Within RPA@r2SCAN, Ba$_{2}$CdH$_{6}$ (barium cadmium hydride) (I4/mmm) is found to have a formation energy from the elements of -0.38 eV per atom.

intermetallic TaW$_{7}$ (P4/mmm) was studied in LAK (remark: doubtful: it includes the strain energy of another functional's geometry), where its formation energy from the elements equals -0.03 eV per atom.

Sn$_{3}$ZrS$_{7}$Te (P3m1) was studied in r2SCAN+rVV10, where its formation energy from the elements equals -0.81 eV per atom.

orthorhombic Ge2 Hf2 Mo1 Ta1 (No. 26) was studied in DFT-PBEsol, where its formation energy from the elements equals -0.66 eV per atom.

Within rev-vdW-DF2, Ca2CN2H2 (P-3m1) is found to have a formation energy from the elements of -0.83 eV per atom.

Sc$_{3}$Al$_{3}$WO$_{12}$ (scandium aluminum tungsten oxide) (R3) was studied in DFT-HSE06, where its formation energy from the elements equals -3.11 eV per atom.

Ca$_{3}$NiN$_{3}$ (calcium nickel nitride) (Cmcm) was studied in SevenNet-l3i5 (machine-learned potential), where its formation energy from the elements equals -0.60 eV per atom.

Within DFT-r2SCAN, Ti6NiBi2 (P-62m) is found to have a formation energy from the elements of -0.26 eV per atom.

intermetallic LaNiCd (P$\bar{6}$2m) was studied in DFT-r2SCAN, where its formation energy from the elements equals -0.33 eV per atom.

intermetallic VCo (P4/nmm) was studied in PET-OMat-S (machine-learned potential), where its formation energy from the elements equals -0.11 eV per atom.

Within AM05, Zr7Te (Fm-3m) (remark: doubtful: it includes the strain energy of another functional's geometry) is found to have a formation energy from the elements of -0.20 eV per atom.

Within DFT-PBEsol, Nb2AlC MAX phase (P63/mmc) is found to have a formation energy from the elements of -0.60 eV per atom.

intermetallic ScPt$_{2}$Cd (P4/mmm) was studied in r2SCAN-L (remark: doubtful: it relaxed to a cell whose proportions differ from the given one's by over 8%), where its formation energy from the elements equals -0.81 eV per atom.

Rb$_{2}$Sc$_{2}$Bi$_{2}$S (rubidium scandium bismuth sulfide) (I4/mmm) was studied in optB88-vdW, where its formation energy from the elements equals -1.14 eV per atom.

WMoN2 (P-6m2) was studied in DFT-PBEsol, where its formation energy from the elements equals -0.41 eV per atom.

Within DFT-PBEsol, BaP2O6 (C2/c) is found to have a formation energy from the elements of -2.55 eV per atom.

Within DFT-r2SCAN, intermetallic RuCu$_{3}$Al$_{6}$ (P3m1) is found to have a formation energy from the elements of -0.37 eV per atom.

Within DFT-r2SCAN, ordered Mg$_{0.5}$Hg$_{0.5}$Se (I$\bar{4}$2d) is found to have a formation energy from the elements of -0.85 eV per atom.

Within DFT (LDA), intermetallic NbRh$_{2}$Co (P4/mmm) is found to have a formation energy from the elements of -0.43 eV per atom.

RuIr7 (Fm-3m) was studied in PET-OMat-S (machine-learned potential), where its formation energy from the elements equals -0.02 eV per atom.

Within mBEEF, CaAg$_{2}$GeS$_{2}$Se$_{2}$ (Fmm2) (remark: doubtful: it includes the strain energy of another functional's geometry) is found to have a formation energy from the elements of -0.73 eV per atom.

Within DFT (LDA), Mn3Zn (R-3m) (remark: doubtful) is found to have a formation energy from the elements of 0.05 eV per atom.

In$_{3}$BAs$_{4}$ (Amm2) was studied in DFT-HSE06 (remark: doubtful: it includes the strain energy of another functional's geometry), where its formation energy from the elements equals -0.05 eV per atom.

Cd$_{3}$STe$_{2}$ (Imm2) was studied in PET-OMat-S (machine-learned potential), where its formation energy from the elements equals -0.50 eV per atom.